InAl3Ga2N6 [Cm] was studied in PBEsol, where its formation energy per atom equals -0.92 eV atom⁻¹. Within PBEsol, Al3SbTe2 [Immm] is found to have a density of electronic states g(E) within roughly 0.2 eV on either side of the Fermi level of 0.283 states/eV per atom, an isotropic shear modulus μ (Hill approximation) of 34.96 GPa, a VRH Young's modulus of 88.75 GPa, a Poisson's ratio (Voigt–Reuss–Hill average) of 0.269, a longitudinal sound velocity vl (polycrystalline) of 4.554 km/s and a transverse sound velocity vt of the polycrystalline aggregate of 2.559 km/s.